Calculated properties

Compound  Symmetry  System  Theory  Remark  Result
silanol-terminated SiO$_2$ (α-cristobalite, (101) face) with 4.9 single ≡Si–OH sites per nm²  -  Si atom (in C6H15O6Si; bonded to 3 O, and to O of the surface) of the adsorbed product of the step O-Si(OEt)3* + O3 → O-Si(OEt)2(OCHMe-OOOH)* (earlier: Si(OEt)4 binds at O-H and loses OEt as EtOH), surface coverage 0.61 nm⁻²  r²SCAN ΔSCF on r²SCAN+rVV10 geometries  not checked against measurements; the product may have lower forms  core-level Si 2p3/2 binding-energy shift (relative to Si bonded to 4 O in gaseous Si(OEt)4) 1.18 eV; initial-state part of the Si 2p3/2 shift (relative to Si bonded to 4 O in gaseous Si(OEt)4) 1.78 eV; final-state (screening) part of the Si 2p3/2 shift (relative to Si bonded to 4 O in gaseous Si(OEt)4) -0.60 eV
missing oxygen atom near the interface of o-HfO$_2$(100) on a-SiO$_2$  -  1.9 Å into the amorphous SiO2 from interface 1, total charge 0, reaction: Si-Si + H2 → Si-H + H-Si  RPBE + transition-state theory with a kT/h prefactor  one path at one site in one model; may include a change elsewhere in the stack; not checked against measurements  log10 of the zero-point-energy-corrected forward reaction frequency in Hz (s⁻¹) at 125 °C -18.9; log10 of the zero-point-energy-corrected forward reaction frequency in Hz (s⁻¹) at 400 °C -5.7
reaction SiH3N(CH3)2* → N(CH3)2* + SiH3* on Si-terminated NbSi2(10-12) precovered with 3.9 N(CH3)2 per nm²  -  slab cell with a surface area of 1.53 nm²  RPBE//rev-vdW-DF2  the layer rearranges into a higher form than its reference, and a lower one may exist; the barrier may be far too high, as the top wasn't joined to the reactant; a lower path, on which other bonds change too, may exist; no saddle, as the path falls straight to the products  maximum energy along the proposed reaction path, relative to the gas-phase reactant 2.66 eV
Cl on O's site in amorphous In-Ga oxide (In:Ga = 1:2)  -  at an O site originally bonded to Ga at 1.82 Å, In at 2.10 Å, In at 2.21 Å  HSE06 (relaxed in HSE06)  a learned potential made the glass; not checked against measurements; one site in one model  Fermi level, counted upwards from the conduction band minimum, at which the ion takes two electrons and parts into a neutral O vacancy and a distant ion (charge +1) 0.67 eV
antiparallel bilayer HfS$_2$ sliding from AbC AcB to AbC BaC stacking  -  biaxial strain ε = +4%, site order: bottom to top, uppercase = anion  optB86b-vdW  not checked against measurements  maximum interfacial shear stress between the sliding layers 247 MPa
an O vacancy near the interface of HfO2/SiO2 on Si(001)  -  0.4 Å into the amorphous SiO2 from interface 3, the second interface of SiO2 with HfO2, at a site bonded to 2 Hf + 1 Si  HSE06  one site in one model  M$_{tot}$ (spin) for charge state +1 1 μ_B; minimum Hf–Hf distance across the vacancy (q = +1) 3.39 Å; maximum on-site spin moment from Hirshfeld partitioning, on Hf, charge state +1 0.36 μ_B
NiCl$_2$_ad on the NiSi(111) facet terminated by both Ni and Si and already bearing H adatoms at an areal density of 2.6 nm⁻²  -  slab cell with a surface area of 1.16 nm²  rev-vdW-DF2  this method missed its lab check on clean surfaces; the layer rearranges into a higher form than its reference, and a lower one may exist; it may split as it lands  energy of adsorption (negative = exothermic) -4.00 eV; change in adsorption energy relative to the clean surface (positive = weaker binding) 0.14 eV
bare β-Ga2O3(010)  -  F atom (in F3Si; bonded to Si, and to Ga of the surface) of reacted SiF4 (split into F3Si (on Ga and O) and F (on Ga)), coverage 0.73 per nm²  r²SCAN ΔSCF on r²SCAN+rVV10 geometries  not checked against measurements; the surface is metastable, as it has a lower form; other products may be lower  chemical shift ΔE$_b$ of the fluorine 1s binding energy relative to fluorine bonded to silicon in SiF$_4$ vapour -0.69 eV; initial-state contribution to the F 1s core-level shift relative to F bonded to Si in gas-phase SiF$_4$ 1.26 eV; F 1s core-level shift minus its initial-state part, relative to F bonded to Si in gas-phase SiF$_4$ -1.95 eV
Ti2AlC  P63/mmc  W migration by the vacancy mechanism, starting from W on Al's site and a vacancy of Al, whose lowest pair has W moved to Ti's site  RPBE on r²SCAN geometries  the same calculation in r2SCAN missed its lab check; diffusion in real samples may be far faster  E$_a$ for diffusion, equilibrium c$_v$, vs. bulk Al 3.48 eV
Ir(Me-amd)(CO)$_2$* → Ir(CH$_3$NC(CH$_3$)NCH$_2$)(CO)$_2$* + H* on Ir(111) with 6.2 CN nm⁻² preadsorbed  -  1.61 nm² cell, Me-amd: N,N'-dimethylacetamidinate  rev-vdW-DF2  this method missed its lab check on clean surfaces' barriers; the layer rearranges into a higher form than its reference, and a lower one may exist; the search may have missed a lower arrangement of the layer; it binds differently on the clean surface; the clean surface's cell may differ in width; the top lies below the separated reactants or products  transition-state energy relative to that on the clean surface, both referenced to the gas phase 0.08 eV
cubic yttria  Ia$\bar{3}$  interstitial Co atom ($\mathrm{Co_{i}}$)  HSE06  a lower state may be missing; this method missed its lab check on levels  ZPL energy for electron capture by the +2 charge state 2.86 eV; Franck–Condon shift for electron capture at charge +2 1.62 eV; photoluminescence peak energy for radiative recombination of a conduction-band electron with the defect in charge state +2 1.24 eV; PL band width W(300 K) for electron capture by the +2 state 0.77 eV
sinoite (disilicon dinitride oxide)  -  O-on-N antisite defect ($\mathrm{O_{N}}$), net spin moment: 1 μB for charge -2, 0 μB for charge -3  HSE06  one charge is never the lowest (negative U); one vibration describes it poorly; such barriers missed their lab check, and real ones can be far lower  ΔE$_b$ for electron capture, q = -2 (classical, from potential energy curves along the configuration coordinate) 0.20 eV; Marcus barrier height for electron trapping at the defect with charge -2 0.13 eV
Al3Hf  I4/mmm  free-standing 0.23 nm thick (112) film, D022 structure, 1 atomic layer  PBEsol on rescaled r²SCAN geometries  the relaxation wasn't fully converged; functionals differ widely on its moments  DOS at E$_F$ 1.19 states/(eV atom)
amorphous Ga-Zn oxide (Ga:Zn = 1:2)  -  Ga atom (bonded to 4 O; 2.67 Å from the defect) at interstitial H (charge -1; as H on metal; nearest metals Zn at 1.6 Å, Zn at 1.7 Å, Ga at 2.7 Å, Zn at 3.0 Å and Ga at 3.5 Å)  r2SCAN  such values missed their lab check; a learned potential made the glass; usually not the lowest form at this charge; includes a lasting rearrangement of the glass  ⁷¹Ga quadrupolar coupling constant C_Q 18.8 MHz; asymmetry η$_Q$ of the quadrupole coupling tensor 0.70
4H-silicon carbide  -  C–N defect pair ($\mathrm{C_{Si}}$–$\mathrm{N_{C}}$), 4H polytype, charge 0, spin 1/2, on the hexagonal site of C and the quasi-cubic site of Si, about Cs symmetry, nucleus: Si with 4 C at 1.88 to 1.91 Å, 2.66 Å from the atom with the most spin  r²SCAN on HSE06 geometries  -  integrated spin magnetization in the atom's Voronoi volume 0.037 electrons
amorphous indium zinc oxide with an atomic In:Zn ratio of 1:3  -  In atom (neighbours O at 2.13, 2.15, 2.17, 2.19, 2.20 and 2.27 Å; nearest metal Zn at 3.03 Å), pristine, quenched model 6  r²SCAN ΔSCF  not checked against measurements; a learned potential made the glass  ΔBE(In 3d) relative to the In mean in the defect-free film -0.28 eV
hexagonal Ti$_5$Si$_3$ (pentatitanium trisilicide)  P6$_3$/mcm  diffusion of interstitial Nb  r2SCAN  not checked against measurements  migration energy along [001] 0.87 eV; migration energy for three-dimensional diffusion 3.27 eV; solution energy at the highest saddle point, relative to bulk Nb 3.85 eV; true interstitial energy above the ground-state configuration on a host lattice site 0.22 eV; diffusion barrier between interstitial sites, excluding paths that rest on a host atom's site 0.65 eV
N dangling bond + F, backed by two Si, near the interface of Si$_3$N$_4$ on polar GaN faces  -  2.7 Å inside the a-Si$_3$N$_4$ layer, measured from interface 1 with the Ga-face (0001) of GaN  HSE06  one site in one model; the site was built around H, so may be tight; a lower structure may be missing; not checked against measurements  binding energy of F in the p-type limit (E$_F$ at the GaN VBM, free-atom reference, positive if bound) 1.40 eV
gaseous BMe2(NiPr2)  -  name: (diisopropylamino)dimethylborane  binary-encounter-Bethe (BEB) theory on G0W0 levels//ωB97X-D3(BJ)  not checked against measurements  total electron-impact ionization cross section at 70 eV 28.5 Å²; total electron-impact ionization cross section at 100 eV 27.6 Å²; total electron-impact ionization cross section at 200 eV 21.7 Å²; total electron-impact ionization cross section at 500 eV 12.6 Å²; total electron-impact ionization cross section at 1000 eV 7.61 Å²
gas-phase reaction WO$_2$Cl$_2$ + CH$_3$C(O)OH → WO$_2$(CH$_3$C(O)O)Cl + HCl  -  -  transition-state theory with Eckart tunneling on ωB97M-V//ωB97X-D3(BJ)  this method missed its lab check on rates; a lower saddle may exist  log₁₀ reaction probability per collision (100 °C, high-pressure limit) -8.8; log₁₀ reaction probability per collision (200 °C, high-pressure limit) -8.1; log₁₀ reaction probability per collision (300 °C, high-pressure limit) -7.6; log₁₀ reaction probability per collision (400 °C, high-pressure limit) -7.3
hafnium silicate model compound Si(OH)$_3$-OHf(OH)$_3$ undergoing H$_3$PO$_4$-facilitated Si–O hydrolysis in water  -  associative pathway, 3 additional explicit waters, etchant concentration 1 mol/L  r²SCAN-D4/SMD//B3LYP-D4  this method missed its lab check; in ωB97M-V/SMD it lies below a neighboring minimum, so is no barrier from that side; includes the metal's uptake of water; the metal may hold too few waters; forms with a further bridge, which can be much lower, were left out  G(TS1) − ΣG(isolated reactants) at 25 °C (Si–O bond formation and 2 H transfers) -13.3 kJ mol⁻¹; Gibbs energy at 25 °C of the second transition state, where the silicon–oxygen bond breaks, referenced to infinitely separated reactants -2.6 kJ mol⁻¹
2H-aluminum nitride  -  Pd substitutional on Al ($\mathrm{Pd_{Al}}$), charge +1, spin 1, about C3v symmetry, nucleus: N with 4 Al at 1.87 to 1.90 Å, 4.79 Å from the atom with the most spin, mean of 6 alike  HSE06  -  isotropic ¹⁴N hfcc 1.13 MHz; axial part b of the ¹⁴N hyperfine interaction (A∥ = a$_{iso}$ + 2b) 0.60 MHz; ¹⁴N NQCC -0.07 MHz; integrated spin magnetization in the atom's Voronoi volume 0.020 electrons; PAW-sphere s spin population of the atom 0.001 electrons; p-orbital spin population in the atom's PAW sphere 0.015 electrons
the aqueous cleavage of the Si-Si bond of SiH(SiH3)2-SiH3 (a cluster model of silicon) by HF2⁻  -  no further explicit waters, etchant at 1 mol/L, an alternative to the lowest path found, associative path  r²SCAN-D4/SMD//B3LYP-D4  this method missed its lab check; with so few waters the barrier may be far off  activation free energy at 25 °C (largest rise from the reactants or any earlier minimum) 89.8 kJ mol⁻¹
amorphous Ga-Zn oxide (Ga:Zn = 1:5)  -  O atom (bonded to 1 Ga and 2 Zn at 1.88 to 1.98 Å), defect-free, quenched sample 6  HSE06 on r²SCAN geometries  such values missed their lab check; a learned potential made the glass  C_Q (e²qQ/h) of ¹⁷O 3.61 MHz
Rh(100) with adsorbed SiHCl  -  -  r²SCAN+rVV10//rev-vdW-DF2  the same calculation in rev-vdW-DF2 missed its lab check  formation energy referenced to gas-phase SiH$_4$, HCl and H$_2$ -3.15 eV
alpha-aluminum oxide  R$\bar{3}$c  Hf–Zn defect pair ($\mathrm{Hf_{Al}}$–$\mathrm{Zn_{Al}}$), charge +1, spin 1/2, about C1 symmetry, nucleus: O with 2 Al at 1.86 to 1.88 Å, 1 Hf at 2.09 Å and 1 Zn at 2.12 Å, 3.99 Å from the atom with the most spin  DD-PBE0 on HSE06 geometries  HSE06, which gave the structure, may spread the hole too far  a$_{iso}$(¹⁷O) -18.5 MHz; anisotropic ¹⁷O hyperfine coupling constant b (A∥ = a + 2b) -14.9 MHz; electric quadrupole interaction constant eQV_zz/h of O-17 2.82 MHz; integrated spin magnetization in the atom's Voronoi volume 0.086 electrons
(CH$_3$)$_3$CNH$_2$* → (CH$_3$)$_3$CNH* + H* on Mo(110) precovered with 10.7 F/nm²  -  slab cell with a surface area of 1.12 nm²  harmonic transition-state theory on rev-vdW-DF2  this method missed its lab check on clean surfaces' barriers; the layer rearranges into a higher form than its reference, and a lower one may exist; the layer has a lower arrangement that the search missed; may be too fast, as any rise to the separated fragments isn't counted  log10(k$_f$/s⁻¹) at 200 °C 2.8; log10(k$_f$/s⁻¹) at 300 °C 4.5; log10(k$_f$/s⁻¹) at 400 °C 5.7
zinc-blende boron nitride  -  vacancy–H defect pair ($\mathrm{Va_{N}}$–$\mathrm{H_{i}}$), charge +1, spin 1/2, about C3v symmetry, nucleus: B with 4 N at 1.55 to 1.56 Å, 3.51 Å from the atom with the most spin, mean of 3 alike  HSE06  -  boron-11 quadrupole coupling constant (QCC) -0.08 MHz; integrated spin magnetization in the atom's Voronoi volume 0.007 electrons; PAW-sphere s spin population of the atom 0.001 electrons; p-orbital spin population in the atom's PAW sphere 0.005 electrons
reactant complex of the gas-phase abstraction Al(CH3CH(CH3)O)(CH3)2 + NH2 → Al(CH3C(CH3)O)(CH3)2 + NH3  -  multiplicity: doublet  ωB97X-D3(BJ)  -  ΔS(298 K, 1 bar) relative to separated reactants -143.7 J/(mol K); r(Al–N) for the extra bond linking the two reactants 1.79 Å; Mayer bond order for the additional inter-reactant Al-N bond 1.16; Hirshfeld partial charge summed over the first reactant's atoms 0.21 e; net spin population on the first reactant fragment 0.95
interstitial Au in amorphous MoN  -  relaxed from the largest voids, site-averaged  r2SCAN  a learned potential made the glass  net atomic charge of Au from Bader analysis, saddle point of the easiest hop -0.29 e; V$_B$(Au) at the TS of the lowest-E$_a$ hop 20.4 Å³; magnetic moment of Au at the saddle point of the jump with the lowest migration barrier 0 μ_B; Au nearest-neighbor distance in the transition state of the easiest hop 2.27 Å
the gas-phase oxidative addition NiCl2 + HBr → NiHBrCl2  -  -  PBE0-D3(BJ) on a saddle from the learned potential OrbMol-v2  not checked against measurements; DFT didn't confirm this saddle  triplet-path TS energy relative to the isolated reactants (electronic, no ZPE) 216.0 kJ mol⁻¹
Ru(hfac)2(CO)2 adsorbed on Ru(0001) precovered with 12.6 Si per nm²  -  1.59 nm² cell, hfac: hexafluoroacetylacetonate  rev-vdW-DF2  this method missed its lab check on clean surfaces; an adsorbed state may be short-lived; the layer has a lower arrangement that the search missed; the search may have missed a lower arrangement of the layer  energy of adsorption (negative = exothermic) -1.18 eV